Computed values

DFT-r2SCAN predicts that a neutral vacant Eu site (Va_Eu) in EuZn5 intermetallic (P6/mmm) (Eu-rich) has a formation energy before relaxation of 3.12 eV and a net moment change of 7.2 μ_B. DFT-r2SCAN predicts that a neutral vacant Pd site (Va_Pd) in TaPd2 intermetallic (Immm) (Pd-rich) has a formation energy before relaxation of 2.58 eV and a net moment change of 0.0 μ_B. DFT-r2SCAN gives a neutral vacant Al site (Va_Al) in BaNi2Al9 intermetallic (P6/mmm) (site 3f at 0.5 0 0, Al-rich) a formation energy before relaxation of 0.90 eV and a net moment change of 0.0 μ_B. DFT-r2SCAN gives a neutral vacant Zn site (Va_Zn) in chalcopyrite ZnGeAs2 (I-42d) (Zn-rich) a formation energy before relaxation of 2.72 eV and a net moment change of 0.0 μ_B. DFT-r2SCAN predicts that a neutral vacant Nb site (Va_Nb) in calcium niobium nitride (Ca3NbN3) (Cmcm) (Nb-rich) has a formation energy before relaxation of 8.73 eV and a net moment change of 1 μ_B. DFT-r2SCAN gives a neutral vacant Co site (Va_Co) in Fe7Co intermetallic (Im-3m) (Co-rich) a formation energy before relaxation of 3.10 eV and a net moment change of -1.1 μ_B. DFT-r2SCAN predicts that a neutral vacant Ge site (Va_Ge) in tungsten germanide (W5Ge3) (I4/mcm) (site 4a at 0 0 0.25, Ge-rich) has a formation energy before relaxation of 0.62 eV and a net moment change of 0.0 μ_B. DFT-r2SCAN gives a neutral vacant Pb site (Va_Pb) in lead zirconium titanium oxide (Pb2ZrTiO6) (I4mm) (Pb-rich) a formation energy before relaxation of 5.46 eV and a net moment change of 0.0 μ_B. DFT-r2SCAN gives a neutral vacant P site (Va_P) in chromium phosphide (CrP4) (C2/c) (site 8f at 0.23 0.27 0.81, P-rich) a formation energy before relaxation of 2.50 eV and a net moment change of 3 μ_B. DFT-r2SCAN gives a neutral vacant Cu site (Va_Cu) in Cu3PS4 (Pmn21) (site 2a at 0 0.15 0, Cu-rich) a formation energy before relaxation of 0.53 eV. DFT-r2SCAN predicts that a neutral vacant Pd site (Va_Pd) in barium palladium germanide (BaPdGe3) (I4mm) (Pd-rich) has a formation energy before relaxation of 2.29 eV and a net moment change of 0.0 μ_B. DFT-r2SCAN predicts that a neutral O vacancy in Ruddlesden-Popper Sr2SnO4 (I4/mmm) (site 4c at 0 0.5 0, O-rich) has a formation energy before relaxation of 5.16 eV and a net moment change of 0.0 μ_B. DFT-r2SCAN gives a neutral vacant C site (Va_C) in holmium iron carbide (HoFeC2) (Amm2) (C-rich) a formation energy before relaxation of 1.57 eV and a change in total magnetization ΔM (4f moments not counted) of 0.7 μ_B. DFT-r2SCAN predicts that a neutral vacant La site (Va_La) in La5Ir2 intermetallic (C2/c) (site 8f at 0.22 0.06 0.33, La-rich) has a formation energy before relaxation of 2.59 eV. DFT-r2SCAN gives a neutral Ti vacancy in TiPt8 (I4/mmm) (Ti-rich) a formation energy before relaxation of 4.97 eV and a net moment change of 0.0 μ_B. DFT-r2SCAN predicts that a neutral vacant Cu site (Va_Cu) in rubidium copper oxide (RbCuO) (I4/mmm) (Cu-rich) has a formation energy before relaxation of 1.82 eV and a net moment change of 1 μ_B.